Simulation summary

## the gas-phase reaction Rh(hfac)(CO)2 → Rh(hfac)(CO) + CO, hfac: hexafluoroacetylacetonate
a collision-limit estimate on PBE0-D3(BJ) with Lindemann falloff results
remark: not checked against measurements
log10 of the upper limit to the rate constant in s⁻¹ at 300 °C in 100 Pa of N2: -2.2

## elementary step AlHI2* → AlHI* + I* at the Al/Rh-terminated (110) surface of RhAl
harmonic transition-state theory on RPBE//rev-vdW-DF2 results
remark: a bond is so stretched that an adsorbate may be little more than its pieces
log10 k_fwd (s⁻¹) at 200 °C: 11.1
log10 k_fwd (s⁻¹) at 300 °C: 11.3
log10 k_fwd (s⁻¹) at 400 °C: 11.4
log₁₀(k_−1/s⁻¹), reverse step, per site with θ = 1 for each reacting adsorbate, T = 300 °C: 4.8